Simulation summary

Q: What does DFT-PBEsol give for SrCdS2O8 (P-3m1)?
A: The mean electron mass is 0.60 m_e.

Task: estimate the hybrid DFT (HSE06) result for AlAs<sub>3</sub>BGaInSb (Pm).
Answer: mean electron mass 0.17 m_e

Q: What does DFT (r2SCAN) give for Br<sub>4</sub>ClCs<sub>2</sub>ISn<sub>2</sub> (Amm2)?
A: The mean electron mass is 0.19 m_e.

Q: What does r2SCAN+rVV10 give for AuLuO<sub>2</sub> (P6<sub>3</sub>/mmc)?
A: The mean electron mass is 0.61 m_e.